Computed values

At the DFT (r2SCAN) level, the 13 O atoms (those within 4 Å of the defect) at an O vacancy (charge +2; the missing O was bonded to 2 In and 2 Zn; nearest metals Zn at 2.0 Å, In at 2.4 Å, In at 2.4 Å, Zn at 3.0 Å and Ga at 3.4 Å) in amorphous multicomponent oxide with In, Ga and Zn cations in a mole ratio of 1:1:2 (remark: not checked against measurements; a learned potential made the glass; includes a lasting rearrangement of the glass; without the cell's charged background, about 0.2 eV higher per unit of positive charge) shows a mean initial-state ΔEB(O 1s) relative to the same atoms with no defect of 0.23 eV. According to DFT (r2SCAN), the 12 O atoms (those within 4 Å of the defect) at an O vacancy holding one H (charge +1; as H on metal; the missing O was bonded to 3 Ga; nearest metals Ga at 1.9 Å, Ga at 2.1 Å, Ga at 2.3 Å, In at 3.0 Å and Ga at 3.4 Å) in a-In-Ga-O (cation ratio In:Ga = 1:5) (remark: not checked against measurements; a learned potential made the glass; without the cell's charged background, about 0.2 eV higher per unit of positive charge) has a mean initial-state ΔEB(O 1s) relative to the same atoms with no defect of 0.23 eV. At the DFT (r2SCAN) level, the 11 O atoms (those within 4 Å of the defect) at interstitial H (charge -1; as H on metal; nearest metals In at 1.8 Å, In at 2.8 Å, Ga at 3.0 Å, Zn at 3.2 Å and In at 3.3 Å) in amorphous InGaZnO4 of low density (5.24 g/cm³) (remark: not checked against measurements; a learned potential made the glass; usually not the lowest form at this charge; includes a lasting rearrangement of the glass; without the cell's charged background, about 0.2 eV higher per unit of positive charge) shows a mean initial-state ΔEB(O 1s) relative to the same atoms with no defect of -0.04 eV. According to DFT (r2SCAN), the 12 non-hydroxyl O atoms (those within 4 Å of the defect) at interstitial H (charge -1; as a hydroxyl; nearest metals In at 2.4 Å, In at 2.5 Å, Ga at 2.9 Å, Ga at 2.9 Å and In at 3.1 Å) in amorphous multicomponent oxide with In, Ga and Zn cations in a mole ratio of 4:2:3 (remark: not checked against measurements; a learned potential made the glass; it may ionize in a larger cell; metals trap two of the electrons, and in HSE06 such forms are almost never as stable as charge +1; includes a lasting rearrangement of the glass; without the cell's charged background, about 0.2 eV higher per unit of positive charge) has a mean initial-state ΔEB(O 1s) relative to the same atoms with no defect of 0.13 eV. According to PBEsol on r2SCAN geometries, the model's 14 O atoms bonded to four Al in the amorphous Al2O3 in a stack of amorphous Al2O3 between TaN(001) electrodes with 4.8 more O per nm² (remark: atoms' shifts narrowly missed their lab check; one small model of the interface; the stack has a lower, rebuilt form; the shift's zero is unsure by a few tenths of an eV) has an avg. initial-state O 1s BE shift vs. the mean BE in a-Al2O3, 3–5.5 Å from the metal of 0.59 eV, a minimum O 1s initial-state CLS with respect to the average line position 3–5.5 Å from the metal in a-Al2O3 of -0.22 eV and a maximum initial-state ΔEB(O 1s) relative to the mean EB at 3–5.5 Å from the metal in amorphous Al2O3 of 1.52 eV. According to DFT (r2SCAN), the 12 O atoms (those within 4 Å of the defect) at interstitial H (charge -1; as H on metal; nearest metals Zn at 1.7 Å, Zn at 1.7 Å, In at 2.6 Å, Zn at 2.8 Å and Zn at 3.0 Å) in a-In-Zn-O (cation ratio In:Zn = 1:3) (remark: not checked against measurements; a learned potential made the glass; usually not the lowest form at this charge; includes a lasting rearrangement of the glass; without the cell's charged background, about 0.2 eV higher per unit of positive charge) has a mean initial-state ΔEB(O 1s) relative to the same atoms with no defect of -0.06 eV. According to DFT (r2SCAN), the 13 non-hydroxyl O atoms (those within 4 Å of the defect) at interstitial H (charge -1; as a hydroxyl; nearest metals Ga at 2.5 Å, Ga at 2.6 Å, Ga at 2.6 Å, Ga at 2.7 Å and Ga at 3.0 Å) in amorphous-phase Ga2O3 (remark: not checked against measurements; a learned potential made the glass; metals trap two of the electrons, and in HSE06 such forms are almost never as stable as charge +1; without the cell's charged background, about 0.2 eV higher per unit of positive charge) has a mean initial-state ΔEB(O 1s) relative to the same atoms with no defect of -0.27 eV. According to DFT (r2SCAN), the 10 non-hydroxyl O atoms (those within 4 Å of the defect) at interstitial H (charge -1; as a hydroxyl; nearest metals In at 2.4 Å, In at 2.5 Å, In at 2.8 Å, In at 2.9 Å and In at 2.9 Å) in amorphous multicomponent oxide with In, Ga and Zn cations in a mole ratio of 4:1:1 (remark: not checked against measurements; a learned potential made the glass; it may ionize in a larger cell; metals trap two of the electrons, and in HSE06 such forms are almost never as stable as charge +1; includes a lasting rearrangement of the glass; without the cell's charged background, about 0.2 eV higher per unit of positive charge) has a mean initial-state ΔEB(O 1s) relative to the same atoms with no defect of 0.01 eV. According to DFT (r2SCAN), the 13 O atoms (those within 4 Å of the defect) at an O vacancy (charge +2; the missing O was bonded to 2 Ga and 1 Zn; nearest metals Zn at 2.0 Å, Ga at 2.2 Å, Ga at 2.3 Å, Ga at 2.5 Å and Ga at 3.3 Å) in amorphous multicomponent oxide with In, Ga and Zn cations in a mole ratio of 2:1:1 (remark: not checked against measurements; a learned potential made the glass; without the cell's charged background, about 0.2 eV higher per unit of positive charge) has a mean initial-state ΔEB(O 1s) relative to the same atoms with no defect of 0.36 eV. At the DFT (r2SCAN) level, the 11 O atoms (those within 4 Å of the defect) at an O vacancy (charge 0; the missing O was bonded to 1 In, 1 Ga and 1 Zn; nearest metals Ga at 1.5 Å, Zn at 1.6 Å, In at 2.2 Å, Zn at 3.3 Å and Zn at 3.4 Å) in amorphous multicomponent oxide with In, Ga and Zn cations in a mole ratio of 2:1:2 (remark: not checked against measurements; a learned potential made the glass) shows a mean initial-state ΔEB(O 1s) relative to the same atoms with no defect of 0.00 eV. According to DFT (r2SCAN), the 102 O atoms in amorphous multicomponent oxide with In, Ga and Zn cations in a mole ratio of 2:3:1 (defect-free, quenched sample 1) (remark: not checked against measurements; a learned potential made the glass) has a mean initial-state O 1s core-level shift (CLS) of the 5 sites with 3 In and 1 Zn nearest neighbours, relative to the mean binding energy of all O sites of -0.36 eV, a mean initial-state O 1s core-level shift (CLS) of the 19 sites with 1 In and 2 Ga nearest neighbours, relative to the mean binding energy of all O sites of 0.10 eV, a mean initial-state ΔEB(O 1s) of the 6 atoms bonded to 1 In, 2 Ga and 1 Zn (vs. mean of all O) of 0.19 eV, a mean initial-state ΔEB(O 1s) of the 13 atoms bonded to 1 In, 1 Ga and 1 Zn (vs. mean of all O) of -0.31 eV and a mean initial-state ΔEB(O 1s) of the 3 atoms bonded to 1 In, 1 Ga and 2 Zn (vs. mean of all O) of 0.10 eV. According to DFT (r2SCAN), the 11 non-hydroxyl O atoms (those within 4 Å of the defect) at interstitial H (charge +1; as a hydroxyl; nearest metals Zn at 2.5 Å, In at 2.6 Å, In at 2.7 Å, In at 3.1 Å and Ga at 3.2 Å) in amorphous multicomponent oxide with In, Ga and Zn cations in a mole ratio of 5:1:6 (remark: not checked against measurements; a learned potential made the glass; without the cell's charged background, about 0.2 eV higher per unit of positive charge) has a mean initial-state ΔEB(O 1s) relative to the same atoms with no defect of 0.08 eV. At the PBEsol on r2SCAN geometries level, the model's 8 O atoms bonded to three W and one Al in the amorphous Al2O3 in a stack of a-Al2O3 with W(110) top and bottom electrodes (remark: atoms' shifts narrowly missed their lab check; one small model of the interface; the stack has a lower, rebuilt form; the shift's zero is unsure by a few tenths of an eV) shows an avg. initial-state O 1s BE shift vs. the mean BE in a-Al2O3, 3–5.5 Å from the metal of 0.96 eV, a minimum O 1s initial-state CLS with respect to the average line position 3–5.5 Å from the metal in a-Al2O3 of 0.78 eV and a maximum initial-state ΔEB(O 1s) relative to the mean EB at 3–5.5 Å from the metal in amorphous Al2O3 of 1.19 eV. According to DFT (r2SCAN), the 12 O atoms (those within 4 Å of the defect) at an O vacancy (charge +2; the missing O was bonded to 3 In; nearest metals In at 2.2 Å, In at 2.4 Å, In at 2.6 Å, In at 3.2 Å and Zn at 3.3 Å) in a-In-Zn-O (cation ratio In:Zn = 2:1) (remark: not checked against measurements; a learned potential made the glass; without the cell's charged background, about 0.2 eV higher per unit of positive charge) has a mean initial-state ΔEB(O 1s) relative to the same atoms with no defect of 0.19 eV. At the DFT (r2SCAN) level, the 13 non-hydroxyl O atoms (those within 4 Å of the defect) at interstitial H (charge +1; as a hydroxyl; nearest metals Zn at 2.4 Å, In at 2.5 Å, In at 2.8 Å, Ga at 2.9 Å and Zn at 2.9 Å) in amorphous multicomponent oxide with In, Ga and Zn cations in a mole ratio of 1:3:2 (remark: not checked against measurements; a learned potential made the glass; without the cell's charged background, about 0.2 eV higher per unit of positive charge) shows a mean initial-state ΔEB(O 1s) relative to the same atoms with no defect of 0.10 eV. At the DFT (r2SCAN) level, the 12 O atoms (those within 4 Å of the defect) at interstitial H (charge -1; as H on metal; nearest metals In at 1.7 Å, Ga at 2.3 Å, In at 3.0 Å, Ga at 3.2 Å and Ga at 3.2 Å) in a-In-Ga-O (cation ratio In:Ga = 3:1) (remark: not checked against measurements; a learned potential made the glass; the structure isn't a minimum in HSE06; usually not the lowest form at this charge; includes a lasting rearrangement of the glass; without the cell's charged background, about 0.2 eV higher per unit of positive charge) shows a mean initial-state ΔEB(O 1s) relative to the same atoms with no defect of 0.05 eV. According to DFT (r2SCAN), the 11 non-hydroxyl O atoms (those within 4 Å of the defect) at interstitial H (charge -1; as a hydroxyl; nearest metals In at 2.4 Å, In at 2.5 Å, In at 2.5 Å, In at 2.6 Å and In at 3.1 Å) in amorphous multicomponent oxide with In, Ga and Zn cations in a mole ratio of 10:1:1 (remark: not checked against measurements; a learned potential made the glass; it may ionize in a larger cell; metals trap two of the electrons, and in HSE06 such forms are almost never as stable as charge +1; includes a lasting rearrangement of the glass; without the cell's charged background, about 0.2 eV higher per unit of positive charge) has a mean initial-state ΔEB(O 1s) relative to the same atoms with no defect of 0.19 eV. At the DFT (r2SCAN) level, the 13 O atoms (those within 4 Å of the defect) at an O vacancy holding one H (charge +1; as H on metal; the missing O was bonded to 1 In, 2 Ga and 1 Zn; nearest metals Ga at 1.8 Å, Zn at 2.0 Å, Ga at 2.3 Å, In at 2.6 Å and In at 3.3 Å) in amorphous multicomponent oxide with In, Ga and Zn cations in a mole ratio of 2:1:3 (remark: not checked against measurements; a learned potential made the glass; without the cell's charged background, about 0.2 eV higher per unit of positive charge) shows a mean initial-state ΔEB(O 1s) relative to the same atoms with no defect of 0.01 eV. According to DFT (r2SCAN), the 11 O atoms (those within 4 Å of the defect) at an O vacancy (charge 0; the missing O was bonded to 2 Ga and 1 Zn; nearest metals Ga at 1.4 Å, Ga at 1.6 Å, Zn at 1.7 Å, Ga at 3.1 Å and Ga at 3.5 Å) in amorphous multicomponent oxide with In, Ga and Zn cations in a mole ratio of 1:1:4 (remark: not checked against measurements; a learned potential made the glass) has a mean initial-state ΔEB(O 1s) relative to the same atoms with no defect of 0.04 eV. According to DFT (r2SCAN), the 14 O atoms (those within 4 Å of the defect) at an O vacancy holding one H (charge +1; as H on metal; the missing O was bonded to 2 In and 2 Ga; nearest metals In at 2.0 Å, Ga at 2.3 Å, In at 2.3 Å, Ga at 2.4 Å and In at 2.9 Å) in amorphous multicomponent oxide with In, Ga and Zn cations in a mole ratio of 3:2:1 (remark: not checked against measurements; a learned potential made the glass; without the cell's charged background, about 0.2 eV higher per unit of positive charge) has a mean initial-state ΔEB(O 1s) relative to the same atoms with no defect of 0.19 eV. At the DFT (r2SCAN) level, the 11 O atoms (those within 4 Å of the defect) at an O vacancy (charge +2; the missing O was bonded to 1 In and 2 Zn; nearest metals Zn at 2.2 Å, In at 2.6 Å, Zn at 2.9 Å, Zn at 3.2 Å and In at 3.2 Å) in amorphous multicomponent oxide with In, Ga and Zn cations in a mole ratio of 3:1:2 (remark: not checked against measurements; a learned potential made the glass; without the cell's charged background, about 0.2 eV higher per unit of positive charge) shows a mean initial-state ΔEB(O 1s) relative to the same atoms with no defect of 0.20 eV. At the PBEsol on r2SCAN geometries level, the model's 75 O atoms bonded to three Al in the amorphous Al2O3 in a stack of amorphous Al2O3 between TiN(001) electrodes with 5.2 more O per nm² (remark: atoms' shifts narrowly missed their lab check; one small model of the interface; the stack has a lower, rebuilt form; the shift's zero is unsure by a few tenths of an eV) shows an avg. initial-state O 1s BE shift vs. the mean BE in a-Al2O3, 3–5.5 Å from the metal of -0.03 eV, a minimum O 1s initial-state CLS with respect to the average line position 3–5.5 Å from the metal in a-Al2O3 of -1.21 eV and a maximum initial-state ΔEB(O 1s) relative to the mean EB at 3–5.5 Å from the metal in amorphous Al2O3 of 0.98 eV. At the DFT (r2SCAN) level, the 11 non-hydroxyl O atoms (those within 4 Å of the defect) at interstitial H (charge -1; as a hydroxyl; nearest metals Ga at 2.6 Å, Zn at 2.7 Å, Ga at 3.1 Å, Ga at 3.2 Å and Ga at 3.3 Å) in a-Ga-Zn-O (cation ratio Ga:Zn = 5:1) (remark: not checked against measurements; a learned potential made the glass; metals trap two of the electrons, and in HSE06 such forms are almost never as stable as charge +1; includes a lasting rearrangement of the glass; without the cell's charged background, about 0.2 eV higher per unit of positive charge) shows a mean initial-state ΔEB(O 1s) relative to the same atoms with no defect of -0.14 eV. According to PBEsol on HSE06 geometries, the model's 24 O atoms bonded to two Si in the amorphous SiO2 on the channel's lower face in a stack of La-doped HfO2/SiO2 gate stack on Si(001) (remark: atoms' shifts narrowly missed their lab check; one small model of the interface; includes this model's interface dipole) has an average initial-state O 1s BE shift vs. the mean BE inside a-SiO2 on the channel's top face of -0.18 eV, a minimum initial-state O 1s core-level shift relative to the mean binding energy inside the amorphous SiO2 on the top surface of the channel of -0.58 eV and a max ΔBE_initial(O 1s) vs. the interior average of a-SiO2 on the upper channel surface of 0.12 eV. At the DFT (r2SCAN) level, the 12 O atoms (those within 4 Å of the defect) at an O vacancy holding one H (charge +1; as H on metal; the missing O was bonded to 2 In and 1 Ga; nearest metals In at 1.9 Å, In at 2.1 Å, Ga at 2.6 Å, Ga at 3.1 Å and Ga at 3.3 Å) in a-In-Ga-O (cation ratio In:Ga = 2:1) (remark: not checked against measurements; a learned potential made the glass; without the cell's charged background, about 0.2 eV higher per unit of positive charge) shows a mean initial-state ΔEB(O 1s) relative to the same atoms with no defect of -0.10 eV. According to PBEsol on HSE06 geometries, the model's 2 O atoms bonded to two Al and one Si in the amorphous SiO2 on the channel's lower face in a stack of Al2O3/SiO2 bilayer on (001) silicon (remark: atoms' shifts narrowly missed their lab check; one small model of the interface; includes this model's interface dipole) has an average initial-state O 1s BE shift vs. the mean BE inside a-SiO2 on the channel's top face of 0.26 eV, a minimum initial-state O 1s core-level shift relative to the mean binding energy inside the amorphous SiO2 on the top surface of the channel of 0.19 eV and a max ΔBE_initial(O 1s) vs. the interior average of a-SiO2 on the upper channel surface of 0.33 eV. At the DFT (r2SCAN) level, the 12 O atoms (those within 4 Å of the defect) at interstitial H (charge -1; as H on metal; nearest metals In at 1.8 Å, Ga at 1.9 Å, Ga at 3.2 Å, In at 3.3 Å and Ga at 3.7 Å) in a-In-Ga-O (cation ratio In:Ga = 1:2) (remark: not checked against measurements; a learned potential made the glass; usually not the lowest form at this charge; without the cell's charged background, about 0.2 eV higher per unit of positive charge) shows a mean initial-state ΔEB(O 1s) relative to the same atoms with no defect of -0.18 eV. At the DFT (r2SCAN) level, the 11 O atoms (those within 4 Å of the defect) at interstitial H (charge -1; as H on metal; nearest metals In at 1.8 Å, In at 2.0 Å, In at 2.5 Å, In at 3.3 Å and In at 3.7 Å) in amorphous-phase In2O3 (remark: not checked against measurements; a learned potential made the glass; usually not the lowest form at this charge; without the cell's charged background, about 0.2 eV higher per unit of positive charge) shows a mean initial-state ΔEB(O 1s) relative to the same atoms with no defect of -0.17 eV. At the DFT (r2SCAN) level, the 13 O atoms (those within 4 Å of the defect) at interstitial H (charge -1; as H on metal; nearest metals Ga at 1.6 Å, In at 1.9 Å, Ga at 2.7 Å, Zn at 3.1 Å and Ga at 3.2 Å) in amorphous In-Ga-Zn oxide (In:Ga:Zn = 2:2:1) (remark: not checked against measurements; a learned potential made the glass; usually not the lowest form at this charge; without the cell's charged background, about 0.2 eV higher per unit of positive charge) shows a mean initial-state ΔEB(O 1s) relative to the same atoms with no defect of -0.18 eV.